NbTiZr2HfN5 (space group #44)
functional: LDA
remark: doubtful: it includes the strain energy of another functional's geometry
energy of mixing from HfTi3NbN5 and HfZr3NbN5 in the Imm2 structure: 16.55 meV/atom

NbTi2ZrHfN5 (space group #44)
functional: LDA
remark: doubtful: it includes the strain energy of another functional's geometry
energy of mixing from HfTi3NbN5 and HfZr3NbN5 in the Imm2 structure: 20.69 meV/atom